Calculated properties

formula, symmetry, system, method, remark, "minimum vertical separation between the two lowest conduction bands near the CBM (HSE06, up to 5 eV) [eV]"
BaTa2O6, Pbam, -, HSE06, -, 0.16
orthorhombic CaTa2O6, -, -, HSE06, -, 0.10
double perovskite Sr2ZnMoO6, No. 87, -, HSE06, -, 0.49
Ba2SrIn2O6, I4/mmm, -, HSE06, -, 1.81
rhombohedral Al4C3, -, -, HSE06, -, 1.51
alpha-SrAl2O4, -, -, HSE06, -, 2.03
zircon-type ScAsO4, No. 141, -, HSE06, -, 1.06
In2TiO5, No. 62, -, HSE06, -, 0.79
CaAl2O4, No. 11, -, HSE06, -, 0.34
Bi4O7, No. 2, -, HSE06, -, 1.01
Ti3SnO8, P2, -, HSE06, -, 0.40
GaGeO3, No. 148, -, HSE06, -, 2.48
ScGaO3, P63cm, -, HSE06, -, 0.92
Ba4Ga6O13, No. 45, -, HSE06, -, 1.28
ScInO3, No. 161, -, HSE06, -, 2.47
ordered Mn3Sn0.125Si0.875O4F2, No. 8, carriers: electrons, HSE06, without spin-orbit coupling, 1.15
Ba3ZnO4, No. 167, -, HSE06, -, 0.61
double perovskite Ca2InTaO6, -, -, HSE06, -, 0.09
weberite-type Ho3TaO7, -, -, HSE06, without spin-orbit coupling, 0.16
NdLuO3, No. 62, -, HSE06, without spin-orbit coupling, 0.55
double perovskite Sr2AlTaO6, Fm-3m, -, HSE06, -, 0.00
Lu3SbO7, Cmcm, -, HSE06, -, 1.79
TlAsO3, No. 148, -, HSE06, -, 0.68
SrGe2O5, No. 64, -, HSE06, -, 0.76
TiSn2O6, P42/mnm, -, HSE06, -, 0.96
ordered Mg0.5Cd0.5GeP2, No. 82, carriers: electrons, HSE06, -, 0.04
CaY2O4, No. 227, -, HSE06, -, 0.04
BaGa2B2O7, No. 63, -, HSE06, -, 2.02
ZrOSe, No. 198, -, HSE06, -, 0.01
PbZrO3, No. 38, -, HSE06, -, 1.50
BaAs2O6, C2/c, -, HSE06, -, 1.57
MgZnSnO4, P4322, carriers: electrons, HSE06, -, 2.43